Simulation summary

formula	system	functional	displacement of B from the lattice site [Å]
alpha-beryllium monoxide	B_{Be}, q = -1, with off-site relaxation of the boron atom	r2SCAN	0.79
gallium mononitride (GaN)	B_{N}, +4 charge state, B relaxes to an interstitial-like position next to the vacated site	r2SCAN	3.05